First-principles data

r²SCAN+rVV10 predicts that the lithium silver iodide LiAg$_5$I$_6$ [P3m1] has a crystal density of 5.65 g/cm³, an energy above the convex hull of competing phases of 12 meV/atom and a cohesion energy of 2.62 eV/atom.
r²SCAN+rVV10 predicts that copper(II) chloride (CuCl$_2$) [Pnnm] has a crystal density of 3.54 g/cm³, an energy above the convex hull of competing phases of 7 meV/atom and a cohesion energy of 3.05 eV/atom. In the lab, CuCl2 (C2/m) shows a cohesive energy of 2.85 eV per atom (heats of formation). In the lab, CuCl2 (phase not stated) shows a density of 3.4 g/cm³ (monoclinic crystals).